compound	space group	system	theory	remark	result
Nb2CN	C2/m	+4.5% uniaxial strain along [100]	DFT-r2SCAN	-	density of states N(E) averaged over approximately E<sub>F</sub> ± 0.4 eV 0.330 states/eV per atom; strain energy E<sub>s</sub> 28.68 meV/atom; σ<sub>uniaxial</sub> (tensile > 0) 16.88 GPa
δ-MoN	P6<sub>3</sub>mc	(0001) in-plane biaxial strain of -1%	DFT-PBE	-	density of states N(E) averaged over approximately E<sub>F</sub> ± 0.4 eV 0.416 states/eV per atom; strain energy E<sub>s</sub> 4.177 meV/atom; mean in-plane normal stress in the tension-positive convention -6.229 GPa
Ti<sub>3</sub>Nb<sub>2</sub>Cr<sub>3</sub>N<sub>8</sub>	Pm	(010) in-plane biaxial strain of +2.4%	DFT-PBEsol	-	density of states N(E) averaged over approximately E<sub>F</sub> ± 0.4 eV 0.455 states/eV per atom; spin polarisation near the Fermi level 1.95 %; largest local magnetic moment (spin contribution) 1.939 Bohr magnetons; strain energy E<sub>s</sub> 16.75 meV/atom; mean in-plane normal stress in the tension-positive convention 11.71 GPa
Ti8CN7	Cmmm	-	PW91	-	density of states N(E) averaged over approximately E<sub>F</sub> ± 0.4 eV 0.398 states/eV per atom
Sc<sub>2</sub>NbVGa<sub>4</sub>Sb<sub>4</sub>	C222	-	PW91	-	density of states N(E) averaged over approximately E<sub>F</sub> ± 0.4 eV 0.523 states/eV per atom
Mg<sub>14</sub>GaSb	P-6m2	-	DFT-PBE	-	density of states N(E) averaged over approximately E<sub>F</sub> ± 0.4 eV 0.405 states/eV per atom
Ti<sub>2</sub>NbVO<sub>8</sub>	Pmmm	-	DFT-PBEsol	-	density of states N(E) averaged over approximately E<sub>F</sub> ± 0.4 eV 0.417 states/eV per atom; spin polarisation near the Fermi level 60.74 %; largest local magnetic moment (spin contribution) 1.243 Bohr magnetons
HfZrN2	P3m1	-	LAK	-	density of states N(E) averaged over approximately E<sub>F</sub> ± 0.4 eV 0.243 states/eV per atom
ZrNbF6	Fm-3m	-	DFT-PBEsol	doubtful	density of states N(E) averaged over approximately E<sub>F</sub> ± 0.4 eV 0.793 states/eV per atom
NbTi<sub>3</sub>O<sub>8</sub>	P2/m	(010) in-plane biaxial strain of +0.5%	GFN1-xTB (tight binding)	-	density of states N(E) averaged over approximately E<sub>F</sub> ± 0.4 eV 0.327 states/eV per atom; strain energy E<sub>s</sub> 0.268 meV/atom; mean in-plane normal stress in the tension-positive convention 1.065 GPa
TiFeO<sub>4</sub>	C222	-	DFT-PBEsol	-	density of states N(E) averaged over approximately E<sub>F</sub> ± 0.4 eV 0.408 states/eV per atom; largest local magnetic moment (spin contribution) 2.100 Bohr magnetons
MoCrGe<sub>2</sub>S<sub>2</sub>	P2/m	-	DFT-PBE	-	density of states N(E) averaged over approximately E<sub>F</sub> ± 0.4 eV 0.581 states/eV per atom; largest local magnetic moment (spin contribution) 1.644 Bohr magnetons
Ta<sub>4</sub>CoNi<sub>3</sub>Si<sub>4</sub>	Pm	-	WC	doubtful: the average over energy may be far from the value at the Fermi level itself, and can even change the other way	density of states N(E) averaged over approximately E<sub>F</sub> ± 0.4 eV 0.587 states/eV per atom
Th<sub>5</sub>Sb<sub>3</sub>	P6<sub>3</sub>/mcm	-	DFT-r2SCAN	-	density of states N(E) averaged over approximately E<sub>F</sub> ± 0.4 eV 1.026 states/eV per atom
AuPtAl<sub>4</sub>	Cccm	-	revPBE	-	density of states N(E) averaged over approximately E<sub>F</sub> ± 0.4 eV 0.386 states/eV per atom
Y2C3	I-43d	-1.5% uniaxial strain along [111]	DFT-PBEsol	-	density of states N(E) averaged over approximately E<sub>F</sub> ± 0.4 eV 0.346 states/eV per atom; strain energy E<sub>s</sub> 0.779 meV/atom; σ<sub>uniaxial</sub> (tensile > 0) -1.788 GPa
HfZrVN<sub>3</sub>	P3m1	-	DFT-r2SCAN	doubtful	density of states N(E) averaged over approximately E<sub>F</sub> ± 0.4 eV 0.549 states/eV per atom
D88 Mo<sub>5</sub>Si<sub>3</sub>	-	-	DFT-PBEsol	-	density of states N(E) averaged over approximately E<sub>F</sub> ± 0.4 eV 0.824 states/eV per atom
Au<sub>5</sub>Pd<sub>3</sub>Sn<sub>8</sub>	P-3m1	(0001) in-plane biaxial strain of +1.5%	WC	-	density of states N(E) averaged over approximately E<sub>F</sub> ± 0.4 eV 0.403 states/eV per atom
T-La<sub>2</sub>CuO<sub>4</sub>	I4/mmm	-	DFT-PBEsol	-	density of states N(E) averaged over approximately E<sub>F</sub> ± 0.4 eV 0.159 states/eV per atom
Lu<sub>2</sub>PdGa<sub>8</sub>	P4/mmm	-	DFT-PBE	-	density of states N(E) averaged over approximately E<sub>F</sub> ± 0.4 eV 0.343 states/eV per atom
Mn<sub>3</sub>FeNi<sub>12</sub>	P4/mmm	-	DFT-PBEsol	-	density of states N(E) averaged over approximately E<sub>F</sub> ± 0.4 eV 0.940 states/eV per atom; spin polarisation near the Fermi level 6.12 %; largest local magnetic moment (spin contribution) 2.946 Bohr magnetons
TaNb6N7	R-3m	-	DFT-PBE	-	density of states N(E) averaged over approximately E<sub>F</sub> ± 0.4 eV 0.489 states/eV per atom
Ga<sub>4</sub>Al<sub>2</sub>N<sub>5</sub>P	P3m1	-	revPBE	-	density of states N(E) averaged over approximately E<sub>F</sub> ± 0.4 eV 0.043 states/eV per atom